Computed values

amorphous mixed oxide of indium, gallium and zinc in the atomic proportions 2:1:1, O atom (bonded to 1 In, 1 Ga and 1 Zn at 1.83 to 2.17 Å), defect-free, melt-quenched sample 8
functional: HSE06 on r2SCAN geometries
remark: such values missed their lab check; a learned potential made the glass
quadrupole coupling C_Q of ¹⁷O: 2.38 MHz

amorphous mixed oxide of indium, gallium and zinc in the atomic proportions 1:1:4, O atom (bonded to 1 In, 1 Ga and 1 Zn; 2.93 Å from the defect) at interstitial H (charge -1; as a hydroxyl; nearest metals Ga at 2.5 Å, Zn at 2.6 Å, Zn at 2.6 Å, Zn at 2.9 Å and Ga at 2.9 Å)
functional: r²SCAN
remark: such values missed their lab check; a learned potential made the glass; it may ionize in a larger cell; metals trap two of the electrons, and in HSE06 such forms are almost never as stable as charge +1
quadrupole coupling C_Q of ¹⁷O: 5.41 MHz
field-gradient asymmetry η: 0.35

a-In-Zn-O (cation ratio In:Zn = 1:1), O atom (bonded to 2 In and 2 Zn; 3.95 Å from the defect) at interstitial H (charge -1; as H on metal; nearest metals Zn at 1.7 Å, In at 1.9 Å, Zn at 2.9 Å, Zn at 3.3 Å and Zn at 3.4 Å)
functional: HSE06 on r2SCAN geometries
remark: such values missed their lab check; a learned potential made the glass; usually not the lowest form at this charge; includes a lasting rearrangement of the glass
quadrupole coupling C_Q of ¹⁷O: 1.32 MHz

a-In-Ga-O (cation ratio In:Ga = 1:2), O atom (of a hydroxyl; neighbours In at 2.17 Å (which has 5 O), In at 2.19 Å (6 O); H at 0.979 Å; 0.98 Å from the defect) at an O vacancy holding two H (charge +2; as one H on metal and a hydroxyl; the missing O was bonded to 2 Ga; nearest metals Ga at 1.8 Å, Ga at 2.0 Å, Ga at 2.7 Å, In at 3.3 Å and In at 3.5 Å)
functional: HSE06 on r2SCAN geometries
remark: such values missed their lab check; a learned potential made the glass; the sign means little, as η is near 1
quadrupole coupling C_Q of ¹⁷O: -5.16 MHz
field-gradient asymmetry η: 0.91

a-In-Zn-O (cation ratio In:Zn = 2:1), O atom (bonded to 4 In; 3.36 Å from the defect) at an O vacancy (charge +2; the missing O was bonded to 3 In; nearest metals In at 2.3 Å, In at 2.7 Å, In at 2.8 Å, Zn at 2.9 Å and Zn at 3.0 Å)
functional: r²SCAN
remark: such values missed their lab check; a learned potential made the glass; includes a lasting rearrangement of the glass
quadrupole coupling C_Q of ¹⁷O: 2.81 MHz
field-gradient asymmetry η: 0.76

amorphous mixed oxide of indium, gallium and zinc in the atomic proportions 3:1:1, O atom (bonded to 2 In and 1 Zn; 2.78 Å from the defect) at an O vacancy holding two H (charge 0; as two H on metals; the missing O was bonded to 1 In and 2 Ga; nearest metals Ga at 2.0 Å, Ga at 2.2 Å, In at 2.7 Å, In at 3.4 Å and In at 3.6 Å)
functional: r²SCAN
remark: such values missed their lab check; a learned potential made the glass
quadrupole coupling C_Q of ¹⁷O: 5.65 MHz
field-gradient asymmetry η: 0.09

amorphous mixed oxide of indium, gallium and zinc in the atomic proportions 2:3:1, O atom (bonded to 3 Ga; 3.71 Å from the defect) at interstitial H (charge -1; as H on metal; nearest metals In at 1.9 Å, In at 2.0 Å, Ga at 3.0 Å, Ga at 3.2 Å and In at 3.4 Å)
functional: HSE06 on r2SCAN geometries
remark: such values missed their lab check; a learned potential made the glass; the structure isn't a minimum in HSE06; usually not the lowest form at this charge
quadrupole coupling C_Q of ¹⁷O: 6.44 MHz

a-In-Ga-O (cation ratio In:Ga = 3:1), O atom (bonded to 3 In at 2.11 to 2.17 Å), defect-free, melt-quenched sample 6
functional: HSE06 on r2SCAN geometries
remark: such values missed their lab check; a learned potential made the glass
quadrupole coupling C_Q of ¹⁷O: 4.72 MHz

amorphous InGaZnO4, O atom (bonded to 3 In and 1 Ga; to 2 In and 1 Ga without the defect; 3.87 Å from the defect) at an O vacancy holding one H (charge -1; as H on metal; the missing O was bonded to 1 In, 1 Ga and 1 Zn; nearest metals Zn at 1.7 Å, In at 1.9 Å, Ga at 2.3 Å, Ga at 2.6 Å and Ga at 3.1 Å)
functional: LAK on r2SCAN geometries
remark: such values missed their lab check; a learned potential made the glass; it may ionize in a larger cell; metals trap two of the electrons, and in HSE06 such forms are almost never as stable as charge +1
quadrupole coupling C_Q of ¹⁷O: 1.90 MHz

amorphous mixed oxide of indium, gallium and zinc in the atomic proportions 1:4:1, O atom (bonded to 2 In and 1 Ga; to 1 In, 1 Ga and 1 Zn without the defect; 1.93 Å from the defect) at an O vacancy (charge +2; the missing O was bonded to 1 In and 2 Ga; nearest metals In at 1.8 Å, Ga at 2.2 Å, Ga at 2.5 Å, In at 3.2 Å and Ga at 3.5 Å)
functional: r²SCAN
remark: such values missed their lab check; a learned potential made the glass; includes a lasting rearrangement of the glass
quadrupole coupling C_Q of ¹⁷O: 6.95 MHz
field-gradient asymmetry η: 0.17

glassy Ga2O3, O atom (bonded to 4 Ga; 3.78 Å from the defect) at an O vacancy holding one H (charge -1; as H on metal; the missing O was bonded to 3 Ga; nearest metals Ga at 1.9 Å, Ga at 2.0 Å, Ga at 2.2 Å, Ga at 3.0 Å and Ga at 3.2 Å)
functional: HSE06 on r2SCAN geometries
remark: such values missed their lab check; a learned potential made the glass; metals trap two of the electrons
quadrupole coupling C_Q of ¹⁷O: -2.94 MHz

amorphous mixed oxide of indium, gallium and zinc in the atomic proportions 1:2:1, O atom (bonded to 2 In and 1 Ga; 3.21 Å from the defect) at an O vacancy with one H 3.9 Å away (charge -1; as H on metal; the missing O was bonded to 2 Ga and 1 Zn; the metals nearest to the vacant site are Ga at 1.3 Å, Ga at 2.1 Å, In at 2.1 Å, Ga at 3.3 Å and Ga at 3.4 Å)
functional: r²SCAN
remark: such values missed their lab check; a learned potential made the glass; metals trap two of the electrons, and in HSE06 such forms are almost never as stable as charge +1
quadrupole coupling C_Q of ¹⁷O: 4.60 MHz
field-gradient asymmetry η: 0.44

a-Ga-Zn-O (cation ratio Ga:Zn = 1:2), O atom (bonded to 1 Ga and 3 Zn; 2.91 Å from the defect) at an O vacancy holding one H (charge +1; as H on metal; the missing O was bonded to 1 Ga and 3 Zn; nearest metals Zn at 1.8 Å, Zn at 1.9 Å, Zn at 2.8 Å, Ga at 3.0 Å and Zn at 3.2 Å)
functional: LAK on r2SCAN geometries
remark: such values missed their lab check; a learned potential made the glass; includes a lasting rearrangement of the glass; the sign means little, as η is near 1
quadrupole coupling C_Q of ¹⁷O: 3.20 MHz

a-In-Zn-O (cation ratio In:Zn = 1:5), O atom (bonded to 3 In and 1 Zn; 3.88 Å from the defect) at interstitial H (charge -1; as a hydroxyl; nearest metals Zn at 2.5 Å, Zn at 2.5 Å, Zn at 2.6 Å, Zn at 2.7 Å and In at 2.9 Å)
functional: r²SCAN
remark: such values missed their lab check; a learned potential made the glass; it may ionize in a larger cell; metals trap two of the electrons, and in HSE06 such forms are almost never as stable as charge +1; includes a lasting rearrangement of the glass; the sign means little, as η is near 1
quadrupole coupling C_Q of ¹⁷O: 2.53 MHz
field-gradient asymmetry η: 0.95

amorphous Ga-Zn oxide (Ga:Zn = 1:5), O atom (bonded to 1 Ga and 3 Zn; 3.34 Å from the defect) at interstitial H (charge -1; as H on metal; nearest metals Zn at 1.6 Å, Zn at 1.7 Å, Zn at 2.8 Å, Zn at 3.1 Å and Zn at 3.2 Å)
functional: r²SCAN
remark: such values missed their lab check; a learned potential made the glass; usually not the lowest form at this charge; includes a lasting rearrangement of the glass; the sign means little, as η is near 1
quadrupole coupling C_Q of ¹⁷O: 2.89 MHz
field-gradient asymmetry η: 0.97

amorphous mixed oxide of indium, gallium and zinc in the atomic proportions 1:1:2, O atom (bonded to 2 In, 1 Ga and 1 Zn at 1.89 to 2.27 Å), defect-free, melt-quenched sample 8
functional: HSE06 on r2SCAN geometries
remark: such values missed their lab check; a learned potential made the glass
quadrupole coupling C_Q of ¹⁷O: -2.85 MHz

amorphous mixed oxide of indium, gallium and zinc in the atomic proportions 3:1:2, O atom (bonded to 2 In, 1 Ga and 1 Zn; 3.67 Å from the defect) at an O vacancy (charge 0; the missing O was bonded to 2 In, 1 Ga and 1 Zn; nearest metals In at 1.7 Å, Ga at 1.8 Å, In at 2.7 Å, Zn at 2.7 Å and Ga at 3.6 Å)
functional: LAK on r2SCAN geometries
remark: such values missed their lab check; a learned potential made the glass
quadrupole coupling C_Q of ¹⁷O: 3.94 MHz

a-In-Ga-O (cation ratio In:Ga = 1:1), O atom (bonded to 2 In and 1 Ga; 2.46 Å from the defect) at an O vacancy with one H 3.3 Å away (charge -1; as H on metal; the missing O was bonded to 1 In and 2 Ga; the metals nearest to the vacant site are In at 1.5 Å, Ga at 1.7 Å, Ga at 2.7 Å, Ga at 3.5 Å and In at 3.7 Å)
functional: LAK on r2SCAN geometries
remark: such values missed their lab check; a learned potential made the glass; metals trap two of the electrons, and in HSE06 such forms are almost never as stable as charge +1
quadrupole coupling C_Q of ¹⁷O: 4.03 MHz

amorphous mixed oxide of indium, gallium and zinc in the atomic proportions 2:1:3, O atom (bonded to 2 Ga and 1 Zn; to 1 Ga and 2 Zn without the defect; 2.22 Å from the defect) at an O vacancy (charge +2; the missing O was bonded to 2 Ga and 2 Zn; nearest metals Ga at 2.1 Å, Zn at 2.2 Å, Zn at 2.4 Å, Ga at 2.4 Å and Zn at 3.2 Å)
functional: LAK on r2SCAN geometries
remark: such values missed their lab check; a learned potential made the glass
quadrupole coupling C_Q of ¹⁷O: 5.00 MHz

a-In-Ga-O (cation ratio In:Ga = 2:1), O atom (bonded to 1 In and 2 Ga; 3.89 Å from the defect) at an O vacancy holding one H (charge -1; as H on metal; the missing O was bonded to 4 In; nearest metals In at 2.1 Å, In at 2.2 Å, In at 2.3 Å, In at 2.4 Å and Ga at 2.7 Å)
functional: HSE06 on r2SCAN geometries
remark: such values missed their lab check; a learned potential made the glass; it may ionize in a larger cell; metals trap two of the electrons, and in HSE06 such forms are almost never as stable as charge +1
quadrupole coupling C_Q of ¹⁷O: 4.57 MHz

a-Ga-Zn-O (cation ratio Ga:Zn = 2:1), O atom (of a hydroxyl; neighbours Ga at 1.90 Å (which has 4 O), Ga at 1.93 Å (4 O); H at 1.000 Å; 1.0 Å from the defect) at interstitial H (charge +1; as a hydroxyl; nearest metals Ga at 2.4 Å, Zn at 2.5 Å, Ga at 2.5 Å, Ga at 2.6 Å and Zn at 3.3 Å)
functional: r²SCAN
remark: such values missed their lab check; a learned potential made the glass
quadrupole coupling C_Q of ¹⁷O: 6.47 MHz
field-gradient asymmetry η: 0.41

amorphous mixed oxide of indium, gallium and zinc in the atomic proportions 3:2:1, O atom (bonded to 3 In and 1 Zn; 2.95 Å from the defect) at an O vacancy holding one H (charge -1; as H on metal; the missing O was bonded to 2 In, 1 Ga and 1 Zn; nearest metals Ga at 1.6 Å, In at 2.1 Å, In at 2.2 Å, Zn at 2.9 Å and Zn at 3.0 Å)
functional: HSE06 on r2SCAN geometries
remark: such values missed their lab check; a learned potential made the glass; it may ionize in a larger cell; metals trap two of the electrons, and in HSE06 such forms are almost never as stable as charge +1
quadrupole coupling C_Q of ¹⁷O: 2.80 MHz

a-In-Ga-O (cation ratio In:Ga = 1:5), O atom (bonded to 1 In and 2 Ga; 3.84 Å from the defect) at interstitial H (charge -1; as H on metal; nearest metals Ga at 1.5 Å, Ga at 2.3 Å, Ga at 2.9 Å, Ga at 3.3 Å and In at 3.4 Å)
functional: r²SCAN
remark: such values missed their lab check; a learned potential made the glass; usually not the lowest form at this charge
quadrupole coupling C_Q of ¹⁷O: 5.56 MHz
field-gradient asymmetry η: 0.36

amorphous In-Ga-Zn oxide (In:Ga:Zn = 5:1:6), O atom (bonded to 3 In and 1 Zn; 2.74 Å from the defect) at interstitial H (charge -1; as a hydroxyl; nearest metals Zn at 2.6 Å, In at 2.7 Å, Ga at 2.8 Å, In at 2.9 Å and In at 2.9 Å)
functional: HSE06 on r2SCAN geometries
remark: such values missed their lab check; a learned potential made the glass; it may ionize in a larger cell; metals trap two of the electrons, and in HSE06 such forms are almost never as stable as charge +1
quadrupole coupling C_Q of ¹⁷O: -3.46 MHz

amorphous In-Ga-Zn oxide (In:Ga:Zn = 1:3:6), O atom (bonded to 1 In, 1 Ga and 1 Zn; 3.11 Å from the defect) at an O vacancy holding two H (charge 0; as two H on metals; the missing O was bonded to 4 Zn; nearest metals Zn at 1.8 Å, Zn at 2.1 Å, Zn at 2.4 Å, Zn at 2.8 Å and Ga at 3.4 Å)
functional: r²SCAN
remark: such values missed their lab check; a learned potential made the glass
quadrupole coupling C_Q of ¹⁷O: 3.42 MHz
field-gradient asymmetry η: 0.27

amorphous mixed oxide of indium, gallium and zinc in the atomic proportions 4:1:1, O atom (bonded to 3 In at 2.08 to 2.13 Å), defect-free, melt-quenched sample 6
functional: r²SCAN
remark: such values missed their lab check; a learned potential made the glass
quadrupole coupling C_Q of ¹⁷O: 4.81 MHz
field-gradient asymmetry η: 0.66

a-In-Zn-O (cation ratio In:Zn = 5:1), O atom (bonded to 4 In; 2.92 Å from the defect) at an O vacancy holding one H (charge +1; as H on metal; the missing O was bonded to 3 In; nearest metals In at 2.1 Å, In at 2.3 Å, In at 2.4 Å, Zn at 3.1 Å and In at 3.8 Å)
functional: r²SCAN
remark: such values missed their lab check; a learned potential made the glass
quadrupole coupling C_Q of ¹⁷O: 1.28 MHz
field-gradient asymmetry η: 0.56

a-Ga-Zn-O (cation ratio Ga:Zn = 5:1), O atom (bonded to 3 Ga; 2.87 Å from the defect) at an O vacancy (charge +2; the missing O was bonded to 2 Ga and 1 Zn; nearest metals Ga at 2.0 Å, Ga at 2.1 Å, Zn at 2.5 Å, Ga at 3.6 Å and Zn at 3.7 Å)
functional: HSE06 on r2SCAN geometries
remark: such values missed their lab check; a learned potential made the glass
quadrupole coupling C_Q of ¹⁷O: 4.85 MHz

amorphous In-Ga-Zn oxide (In:Ga:Zn = 10:1:1), O atom (bonded to 2 In and 1 Ga; to 3 In and 1 Ga without the defect; 1.56 Å from the defect) at an O vacancy (charge +2; the missing O was bonded to 2 In and 1 Ga; nearest metals Ga at 1.3 Å, In at 2.4 Å, In at 2.5 Å, Zn at 2.9 Å and In at 3.3 Å)
functional: HSE06 on r2SCAN geometries
remark: such values missed their lab check; a learned potential made the glass; includes a lasting rearrangement of the glass
quadrupole coupling C_Q of ¹⁷O: 4.29 MHz

a-Ga-Zn-O (cation ratio Ga:Zn = 1:1), O atom (bonded to 1 Ga and 3 Zn; 3.87 Å from the defect) at interstitial H (charge +1; as a hydroxyl; nearest metals Ga at 2.4 Å, Zn at 2.7 Å, Ga at 2.8 Å, Zn at 2.8 Å and Ga at 3.4 Å)
functional: HSE06 on r2SCAN geometries
remark: such values missed their lab check; a learned potential made the glass
quadrupole coupling C_Q of ¹⁷O: -2.95 MHz

amorphous mixed oxide of indium, gallium and zinc in the atomic proportions 2:1:2, O atom (bonded to 2 In and 1 Ga; 3.26 Å from the defect) at interstitial H (charge -1; as a hydroxyl; nearest metals In at 2.6 Å, In at 2.7 Å, Ga at 2.7 Å, In at 2.8 Å and In at 3.0 Å)
functional: HSE06 on r2SCAN geometries
remark: such values missed their lab check; a learned potential made the glass; it may ionize in a larger cell; metals trap two of the electrons, and in HSE06 such forms are almost never as stable as charge +1; includes a lasting rearrangement of the glass
quadrupole coupling C_Q of ¹⁷O: 4.76 MHz

amorphous In-Zn oxide (In:Zn = 1:2), O atom (bonded to 2 In and 2 Zn; 3.48 Å from the defect) at an O vacancy (charge +2; the missing O was bonded to 1 In and 3 Zn; nearest metals Zn at 1.9 Å, Zn at 2.3 Å, In at 2.3 Å, Zn at 2.6 Å and Zn at 2.9 Å)
functional: HSE06 on r2SCAN geometries
remark: such values missed their lab check; a learned potential made the glass
quadrupole coupling C_Q of ¹⁷O: -2.10 MHz